Computed values

RPBE on rescaled PBEsol geometries gives the close-packed step with a triangular microfacet (type B) between (111) terraces of cubic copper in Fm-3m (unreconstructed, monatomic step, from vicinal (221), terrace width 7.3 Å) (remark: such dipoles came out smaller than the few measured ones) a step dipole moment per period (positive if it lowers the work function) of 0.132 D.
r2SCAN-D4/SMD//B3LYP-D4 predicts that the aqueous cleavage of the Si-Ge bond of Si(OSiH3)(GeH3)2-GeH3 (a cluster model of SiGe under its native oxide) by F⁻ (explicit solvation by 3 further H2O, 1 mol dm⁻³ etchant, by an associative mechanism) (remark: this method missed its lab check; ωB97M-V's barriers for Ge and SiGe are far above those from measured etch rates) has a Gibbs energy barrier at 25 °C (largest rise from the reactants or any minimum reached first) of 64.9 kJ/mol and a log10 of the Eyring rate per bond in s⁻¹ (25 °C, 1 mol/L of etchant) of 1.4.
ωB97M-V//ωB97X-D3(BJ) gives the gas-phase dissociation HfF4(thf)⁺ (in loosely held pieces) → HfF3(thf)⁺ + F (thf: tetrahydrofuran) (remark: not checked against measurements) a dissociation energy at 0 K of 2.32 eV.
r2SCAN-D4/SMD//B3LYP-D4 with no outer waters gives the conversion of singlet distorted octahedral [MoO2F(OH)(H2O)2] to singlet trigonal bipyramidal [MoO2F(OH)(H2O)] in aqueous solution (balanced with H2O(l)) (remark: not checked against measurements) a standard Gibbs energy change at 25 °C of 10.7 kJ/mol.
r²SCAN gives an In atom (bonded to 5 O; 2.18 Å from the defect) at an O vacancy (charge +2; the missing O was bonded to 4 In; nearest metals In at 2.0 Å, In at 2.2 Å, In at 2.5 Å, Ga at 3.2 Å and In at 3.5 Å) in amorphous In-Ga oxide (In:Ga = 1:2) (remark: not checked against measurements; a learned potential made the glass; includes a lasting rearrangement of the glass; without the cell's charged background, about 0.2 eV higher per unit of positive charge; with the core hole its sign may differ) an initial-state In 1s binding-energy shift (relative to its element's mean in the defect-free film) of 0.24 eV and an initial-state In 1s binding-energy shift (relative to the same atom without the defect) of -0.13 eV.
transition-state theory on ωB97M(2)//PBE0-D3(BJ) gives the gas-phase reaction HfBr4 + H2S → HfBr3(SH) + HBr (remark: not checked against measurements; the barrier from the reactants' complex may be much higher) a log10 of the rate per molecule in s⁻¹ under 100 Pa of the co-reactant (200 °C) of -5.1, a log10 of the rate per molecule in s⁻¹ under 100 Pa of the co-reactant (300 °C) of -3.6 and a log10 of the rate per molecule in s⁻¹ under 100 Pa of the co-reactant (400 °C) of -2.6.
r2SCAN with HSE06 band edges predicts that interstitial Ti in YAG (Y3Al5O12) in Ia-3d (remark: a lower state may be missing; less sure for a partly filled d or f shell; the host's gap may be too narrow) has a transition level above valence band (+2/+1) of 5.32 eV, a transition level below conduction band (+2/+1) of 0.93 eV, a transition level above valence band (+1/0) of 5.56 eV and a transition level below conduction band (+1/0) of 0.69 eV.
HSE06 on r2SCAN geometries predicts that an O atom (bonded to 3 Ga at 1.83 to 1.87 Å) in a-In–Ga–Zn–O with cation ratio In:Ga:Zn = 2:3:1 (non-defective cell, melt-quench realization 2) (remark: such values missed their lab check; a learned potential made the glass) has a quadrupole coupling C_Q of ¹⁷O of 6.61 MHz.